Simulation summary

Q: What does r2SCAN give for Hf2ZrGeO8 [I-42m]?
A: The computed band gap is 4.82 eV.

Q: What does HSEsol give for tetragonal CuSc4AlTe8 [P-42m, No. 111] (on the lattice of CuIn4AlTe8)?
A: The computed band gap is 1.65 eV.